K2CuBi [No. 63]
functional: PBEsol
bulk modulus: 17 GPa

ZrVB4 [No. 71]
functional: PET-OMat-S (machine-learned potential)
bulk modulus: 244 GPa

Zn4S2SeTe [I-4]
functional: Stillinger-Weber (force field)
bulk modulus: 82 GPa

Cu2HgBr2I2 [No. 1]
functional: WC
bulk modulus: 20 GPa

Sc2NbB6 [No. 191]
functional: PBEsol
bulk modulus: 236 GPa

Cd2SiTe4 [No. 121]
functional: GAM
bulk modulus: 21 GPa

CaZrH6 [Fm-3m]
functional: PBEsol
bulk modulus: 29 GPa

SrMgZn2Ge2 [No. 164]
functional: PBEsol
bulk modulus: 56 GPa

Zn3Pt6CoNi2 [No. 12]
functional: PBEsol
bulk modulus: 222 GPa

HfPtSi [No. 44]
functional: PBEsol
bulk modulus: 198 GPa

RuIr3Ga4 [No. 229]
functional: PET-OMAD-S (machine-learned potential)
bulk modulus: 218 GPa

TiTaMo2 [No. 47]
functional: HSE06
bulk modulus: 216 GPa

InPOS3 [No. 1]
functional: PBEsol
bulk modulus: 20 GPa

Cu3VS4 [No. 215]
functional: PBEsol
bulk modulus: 96 GPa

TlIn4Cl2Br3 [No. 12]
functional: PET-MAD-S 1.6 (machine-learned potential)
bulk modulus: 18 GPa

Sc6Si2GeSe3 [No. 12]
functional: PET-OMat-S (machine-learned potential)
bulk modulus: 73 GPa

Ba2Ge [Fm-3m]
functional: PBEsol
bulk modulus: 23 GPa

CdZn3Se3Te [No. 156]
functional: WC
bulk modulus: 59 GPa

MgBeZn2Se4 [No. 160]
functional: PET-OMAD-S (machine-learned potential)
bulk modulus: 60 GPa

Zr4PdZn [No. 123]
functional: HSE06
bulk modulus: 113 GPa

Y4ZnAl3 [No. 123]
functional: PET-OMat-S (machine-learned potential)
bulk modulus: 62 GPa

YAlTe2 [No. 6]
functional: PBEsol
bulk modulus: 61 GPa

TiV3O6 [No. 146]
functional: PBEsol
remark: doubtful
bulk modulus: 244 GPa

BeCdPb2Bi4 [No. 82]
functional: PBEsol
bulk modulus: 38 GPa